Simulation summary

compound; space group; case; method; remark; electron affinity (EA) [eV]
ordered ZnS0.25Te0.75(100) surface; I-42m, #121; 14.7 Å film; PBEsol; -; 4.0
KPF6; R-3; (11-20) surface, 7.3 Å film; GAM; -; 1.7
In3Al2Sb5; I-4m2; (100) surface, 9.0 Å film; r2SCAN+D3(BJ); -; 3.9
nickel pyrophosphate(110) surface; C2/m, #12; 14.9 Å film; HSE06; not the ground state; 3.8
SiP; R3m; sheet, 2 layers; r2SCAN+D3(BJ); -; 4.5
ZrS3; P21/m; sheet, 2 layers; LDA; -; 5.2
KInO2(11-20) surface; P63/mmc, #194; 5.0 Å film; HSE06; -; 2.0
quartz-type germanium dioxide(10-11) surface; -; 6.9 Å film; HISS; -; 5.2